r2SCAN+U gives a NiV2Te2O10(010) slab [No. 2] (Te termination above O, from the bulk band edges) an E_vac − E_VBM of 7.12 eV. r2SCAN+U gives a neutral Li vacancy in LiCaNiF6 [P-31c] (Li-rich) a change in net magnetic moment of 3 μB. r2SCAN with HSE06 band edges predicts that substitutional Mg on the Bi site (Mg_{Bi}) in Bi2O2(SeO4) [No. 68] (in equilibrium with the phases into which the crystal would decompose) has a formation energy (EF = Eg/2) of 1.28 eV. r2SCAN meta-GGA gives Ag hopping between interstitial positions in tetragonal SrTiO3 [No. 140] (q = +1) a three-dimensional migration energy of 1.29 eV. r2SCAN with HSE06 band edges predicts that P on Si's site in thortveitite (Sc2Si2O7) [C2/m] has a PL band width W(300 K) for hole capture by the 0 state of 0.69 eV. HSE06 hybrid DFT predicts that the Mn–Sn complex (Mn_{Ga}–Sn_{Ga}) in gallium nitride GaN has a pairing energy (positive means attraction) for Fermi level at the valence band maximum of -0.79 eV, a pairing energy (positive means attraction) for Fermi level in the middle of the gap of 0.47 eV, a pairing energy (positive means attraction) for Fermi level at the conduction band minimum of 0.47 eV and a pairing energy (positive means attraction) for neutral defects of 2.07 eV. r2SCAN+U predicts that the barium manganese oxide Ba3Mn2O8 [No. 166] has a magnetic moment per atom of 0.00 Bohr magnetons per atom. r2SCAN meta-GGA predicts that the C–vacancy complex (C_{Si}–v_{Si}) in α-quartz SiO2 [No. 154] (remark: C_Si–v_Si(-3) may not be converged; C_Si–v_Si can rearrange into a lower defect; v_Si(-3) may not be converged) has a pairing energy (positive means attraction) for C_{Si}^{0} + v_{Si}^{3-} -> (C_{Si}–v_{Si})^{3-} of 1.16 eV. r2SCAN+rVV10 with HSE06 band edges gives substitutional Nb on the Zr site (Nb_{Zr}) in 1T-ZrSe2 (in the growth that favours it most) a charge-state +1 formation energy (EF at the VB maximum) of 0.15 eV, a charge-state 0 formation energy (EF at the VB maximum) of 0.65 eV and a charge-state -1 formation energy (EF at the VB maximum) of 1.42 eV. r2SCAN+rVV10 gives the (001) surface of C12H8Ca2O6 [P21/c] (ending in H2O (out of C2H2O) over CaC2H, C, 2 C (out of C2H2O) and CO2) a γ_surf of 0.45 J/m². r2SCAN with HSE06 band edges gives substitutional P on the Si site (P_{Si}) in HP2-SiS2 [No. 14] (site 4e at 0.2 0.13 0.66) a no-phonon line energy for hole trapping by the defect in charge state 0 of 2.44 eV, a relaxation energy for hole capture in charge state 0 of 1.04 eV, a mean phonon energy ħω for hole capture at q = 0 of 35 meV, a Huang–Rhys factor (lower bound) for hole capture in the 0 charge state of 29.8, a classical activation energy for non-radiative capture of a hole by the defect with charge 0 of 0.47 eV and an emission peak energy for radiative hole capture in charge state 0 of 1.40 eV. r2SCAN+rVV10 with HSE06 band edges gives substitutional Nd on the Bi site (Nd_{Bi}) in orthorhombic Bi2Se3 (site 4c at 0.01 0.25 0.17, in the growth that favours it most) a charge-state +2 formation energy (EF at the VB maximum) of -0.65 eV, a charge-state +1 formation energy (EF at the VB maximum) of 0.25 eV, a charge-state 0 formation energy (EF at the VB maximum) of 0.20 eV and a charge-state -2 formation energy (EF at the VB maximum) of 3.58 eV. PBE0 predicts that the Ge–N complex (Ge_{In}–N_{O}) in cubic In2O3 (remark: the host may rearrange around Ge_In–N_O(+5); Ge_In–N_O(+5) may not be converged) has a pairing energy (positive means attraction) for Ge_{In}^{+} + N_{O}^{4+} -> (Ge_{In}–N_{O})^{5+} of -0.92 eV. r2SCAN+rVV10 with HSE06 band edges gives substitutional Zr on the Y site (Zr_{Y}) in CaYCuTeSe2 [No. 63] (remark: further charges may be stable) a number of unpaired electrons in the +1 charge state of 0.00 and a number of unpaired electrons in the 0 charge state of 1. r2SCAN with HSE06 band edges gives a Zn-on-Pt antisite (Zn_{Pt}) in strontium zinc platinum oxide Sr3ZnPtO6 [No. 167] (remark: further charges may be stable) a trap level Et − Ev (-/2-) of 1.32 eV and a trap depth Ec − Et (-/2-) of 3.07 eV. r2SCAN meta-GGA predicts that the calcium silver oxide Ca5AgO6 [No. 12] has an energy above the hull (EAH) of 40 meV per atom, a cohesive energy (E_coh) of 5.21 eV per atom and a ρ of 4.11 g/cm3. HSE06 hybrid DFT gives Br hopping between interstitial positions in aluminum nitride AlN (q = -1) (remark: r2SCAN's barrier changed by +0.30 eV from the smaller supercell to the larger, so it may not be converged in the cell's size; r2SCAN's value in the smaller cell, where this and the later corrections are taken, differs from the larger cell's by 0.31 eV; this method missed its lab check) an E_mig (within the (0 0 1) plane) of 1.22 eV. r2SCAN meta-GGA predicts that Al at infinite dilution in intermetallic NiCu3 [No. 221] (remark: it replaces Cu) has an enthalpy of solution at saturation of 0.11 eV and a volume difference relative to the pure host of 1.9 Å³ per solute atom. r2SCAN+rVV10 with HSE06 band edges gives an Y vacancy defect (v_{Y}) in rubidium yttrium scandium telluride Rb2YScTe4 [No. 10] (remark: further charges may be stable) a ZPL (e⁻ capture at q = -2) of 0.74 eV, a Franck–Condon shift for electron capture at charge -2 of 0.33 eV, a mean phonon energy ħω for electron capture at q = -2 of 17 meV, a lower limit of the Huang-Rhys parameter for electron capture at q = -2 of 19.8, a classical barrier for electron capture by multiphonon emission at a center of charge -2 of 0.13 eV and a PL peak position for radiative electron capture by the -2 charge state of 0.41 eV. HSE06 hybrid DFT gives a Ta interstitial (Ta_{i}) in β-TaON (remark: further charges may be stable) a ZPL (e⁻ capture at q = +4) of 1.61 eV, a Franck–Condon shift for electron capture at charge +4 of 0.46 eV, a mean phonon energy ħω for electron capture at q = +4 of 71 meV, a lower limit of the Huang-Rhys parameter for electron capture at q = +4 of 6.5, a classical barrier for electron capture by multiphonon emission at a center of charge +4 of 0.73 eV and a PL peak position for radiative electron capture by the +4 charge state of 1.15 eV. r2SCAN meta-GGA predicts that the (101) surface of LaScSi [I4/mmm] (ending in La over Si) has a vacuum work function of 2.48 eV. r2SCAN with HSE06 band edges gives an As-on-Al antisite (As_{Al}) in Al8SbAs7 [No. 216] (site 16e at 0.13 0.13 0.13, in the growth that favours it most) a charge-state +2 formation energy (EF at the VB maximum) of 1.14 eV, a charge-state +1 formation energy (EF at the VB maximum) of 1.57 eV, a charge-state 0 formation energy (EF at the VB maximum) of 2.45 eV, a charge-state -1 formation energy (EF at the VB maximum) of 4.49 eV and a charge-state -2 formation energy (EF at the VB maximum) of 6.48 eV. r2SCAN+U gives a brownmillerite-type Sr2MnGaO5(110) slab (a half-occupied layer of Mn termination above SrO) an outward shift δz of outer Mn atoms with respect to mid-slab of -0.26 angstrom. HSE06 hybrid DFT predicts that a BaB2S4(010) slab [No. 9] (S termination above Ba, from the bulk band edges) has an E_vac − E_VBM of 6.18 eV.